{"compound": "O2BrF", "space_group": "Cc", "method": "TASK", "hole eff. mass (directional harmonic avg.) [m₀]": 2.132}
{"compound": "PbBi2O6", "space_group": "P-31m, No. 162", "method": "DFT (PBEsol)", "hole eff. mass (directional harmonic avg.) [m₀]": 0.575, "G_Hill [GPa]": 35.74, "E_VRH [GPa]": 93.90, "C11 [GPa]": 176.3, "C12 [GPa]": 97.02}
{"compound": "RbCdInCl6", "space_group": "P312, No. 149", "method": "r2SCAN meta-GGA", "remark": "doubtful", "hole eff. mass (directional harmonic avg.) [m₀]": 7.478}
{"compound": "InAlPSb", "space_group": "P-4m2, No. 115", "method": "r2SCAN meta-GGA", "hole eff. mass (directional harmonic avg.) [m₀]": 0.185, "G_Hill [GPa]": 32.69, "E_VRH [GPa]": 83.33, "C11 [GPa]": 114.0, "C12 [GPa]": 25.08}
{"compound": "CaWO4", "space_group": "I41/a", "method": "r2SCAN meta-GGA", "remark": "doubtful", "hole eff. mass (directional harmonic avg.) [m₀]": 2.160}
{"compound": "CdZn6Se7", "space_group": "R3m, No. 160", "method": "vdW-DF", "hole eff. mass (directional harmonic avg.) [m₀]": 0.409}
{"compound": "C28H12F4N4O2S2", "space_group": "P-1, No. 2", "system": "external pressure of 3 GPa", "method": "r2SCAN+D4", "remark": "doubtful", "hole eff. mass (directional harmonic avg.) [m₀]": 0.983}
{"compound": "C6H6S6", "space_group": "P21/c", "method": "r2SCAN+D3(BJ)", "remark": "doubtful", "hole eff. mass (directional harmonic avg.) [m₀]": 3.476}
{"compound": "Li4Sr4Bi3Sb", "space_group": "I4mm, No. 107", "system": "under uniaxial strain of +0.75% in the [100] direction", "method": "r2SCAN meta-GGA", "hole eff. mass (directional harmonic avg.) [m₀]": 0.236, "strain energy E_s [meV/atom]": 0.303, "applied uniaxial stress (σ > 0 for tension) [GPa]": 0.440}
{"compound": "Li2SOH2", "space_group": "P1, No. 1", "system": "P1 configuration, 58% heteroatomic pairs", "method": "AM05", "hole eff. mass (directional harmonic avg.) [m₀]": 1.049}
{"compound": "YGeTaO6", "space_group": "P312", "method": "DFT-LDA", "remark": "doubtful", "hole eff. mass (directional harmonic avg.) [m₀]": 2.113}
{"compound": "lithium persulfide (LiS)", "space_group": "P63/mmc, No. 194", "method": "DFT-LDA", "hole eff. mass (directional harmonic avg.) [m₀]": 0.855}
{"compound": "davemaoite (calcium metasilicate)", "space_group": "Pm-3m, No. 221", "system": "under uniaxial strain of -4.5% in the [001] direction", "method": "rMGGAC", "remark": "doubtful", "hole eff. mass (directional harmonic avg.) [m₀]": 0.933}
{"compound": "BaZrS4", "space_group": "C2/c", "system": "on the lattice of BaTiS4", "method": "r2SCAN meta-GGA", "remark": "doubtful", "hole eff. mass (directional harmonic avg.) [m₀]": 1.291}
{"compound": "InTaO4", "space_group": "Cmcm", "method": "r2SCAN meta-GGA", "hole eff. mass (directional harmonic avg.) [m₀]": 1.465}
{"compound": "C2H7N3O2", "space_group": "P-1, No. 2", "system": "biaxially strained by -1.2% in the (010) plane", "method": "r2SCAN meta-GGA", "hole eff. mass (directional harmonic avg.) [m₀]": 3.481}